Crystal	Symmetry	Case	Method	Remark	Energy relative to the Pmc21 ordering [meV per atom]
ordered Mg₀.₅Zn₀.₅Se	P1	-	SG4	-	2.254
ordered InAs₀.₅Sb₀.₅	Pmn2₁	-	HSE12s	doubtful: it includes the strain energy of another functional's geometry	5.331
TiNbCo2Cu	Cmmm	-	PET-OMat-S (machine-learned potential)	-	2.381
ordered Mg₀.₅Cd₀.₅Te	Cm	Cm order with 54% unlike pairs	BEEF-vdW	doubtful: it includes the strain energy of another functional's geometry	0.163
ordered Mg₀.₅Cd₀.₅S	Cm	-	PET-OMat-S (machine-learned potential)	-	1.812
SnPbGe2	Cm	-	SevenNet-0 (machine-learned potential)	-	10.19